Simulation summary

rev-vdW-DF2 run on rhombohedral SnSb₂S₂Te₂ (R3m), 2D form, thickness 1 layer finished: energy of formation = -0.22 eV/atom
PET-OMat-S (machine-learned potential) run on orthorhombic Au₂Ag (Immm) finished: energy of formation = -0.06 eV/atom
PBEsol run on rock-salt scandium(III) nitride finished: energy of formation = -2.35 eV/atom; vs experimental value: formation enthalpy = -284.5 kJ/mol (single crystal, 298 K)
r2SCAN run on LiGaAsI (R3m) (remark: doubtful: it includes the strain energy of another functional's geometry) finished: energy of formation = -0.79 eV/atom
LDA run on tetragonal sodium tetrafluoroaurate(III) (I4/mcm) (remark: doubtful: it includes the strain energy of another functional's geometry) finished: energy of formation = -1.88 eV/atom
WC run on orthorhombic Ta₂NbRu₉ (Cmmm) (remark: doubtful: it includes the strain energy of another functional's geometry) finished: energy of formation = -0.16 eV/atom
PET-OMat-S (machine-learned potential) run on cubic ordered HgTe₀.₇₅S₀.₂₅ (P4̄3m) finished: energy of formation = -0.14 eV/atom
PET-MAD-S 1.6 (machine-learned potential) run on trigonal Ge₂SiC (P3m1) finished: energy of formation = 0.42 eV/atom
PBE run on orthorhombic VPtNi (Pmmm) (remark: doubtful: it includes the strain energy of another functional's geometry) finished: energy of formation = -0.41 eV/atom
revPBE run on trigonal titanium(IV) oxide (P3₂21) (remark: doubtful: it includes the strain energy of another functional's geometry) finished: energy of formation = -2.95 eV/atom; vs experimental value: TiO2 (TiO2 type): formation enthalpy = -945 kJ/mol
MACE-MPA-0 (machine-learned potential) run on monoclinic ordered Ge₁.₅Sn₁.₅N₄ (Pm) finished: energy of formation = 0.09 eV/atom
PBE run on rhombohedral Ge₂SiN₄ (R3m) finished: energy of formation = -0.19 eV/atom
PBE run on orthorhombic AlBN₂ (Pmn2₁) (remark: doubtful: it includes the strain energy of another functional's geometry) finished: energy of formation = -1.00 eV/atom
PBEsol run on ilmenite-type magnesium metastannate finished: energy of formation = -2.14 eV/atom
PET-OMat-S (machine-learned potential) run on rhombohedral GST-124 (R3m) (remark: doubtful: it includes the strain energy of another functional's geometry) finished: energy of formation = -0.11 eV/atom; vs experimental value: GeSb2Te4 (phase not stated): formation enthalpy = -92 kJ/mol, or -0.136 eV/atom
PBEsol run on Ti2Al2CN (Imm2) finished: energy of formation = -0.59 eV/atom